Simulation summary

compound  space group  functional  result
LiNaKAs  P-3m1  Boltzmann equation in the hybrid HSE06  share of the lattice thermal conductivity that is tunnelling between modes at 300 K by the Boltzmann equation in HSE06 9.34 %; ratio of the best direction's lattice thermal conductivity to the worst's at 300 K by the Boltzmann equation in HSE06 1.42; lattice thermal conductivity in its worst direction at 300 K by the Boltzmann equation in HSE06 1.30 W/(m K); mean width of the phonons, as a share of their frequency, at 300 K by the Boltzmann equation in HSE06 3.03 %; mean lattice thermal conductivity in HSE06 at 300 K 1.67 W/(m K)
RhCrZnO4  P4122  r2SCAN+U  magnetic moment 0.00 μB per atom